Formula & Case & Method & Remark & Result \\
\hline
non-crystalline In–Ga–Zn oxide with [In]:[Ga]:[Zn] = 3:1:2 & In atom (bonded to 6 O at 2.09 to 2.55 Å), quenched structure 4, no defects & DFT-r2SCAN & such values missed their lab check, which had only other elements; a learned potential made the glass & C_Q (e²qQ/h) of ¹¹⁵In 205 MHz; quadrupole asymmetry parameter η 0.70 \\
Si3N4(0001) (beta phase) with surface concentrations of 6.0 × 10¹⁴ F/cm² and 6.0 × 10¹⁴ NH/cm² & reaction Si* + F* + CH3OH(g) → Si(OCH3)* + HF(g) at a top Si atom (originally bonded to 3 N and 1 F), A = 1.50 nm² per surface cell & ωB97M-V//r²SCAN+rVV10 & not checked against measurements & ΔE_rxn for the ligand-uptake step 0.33 eV \\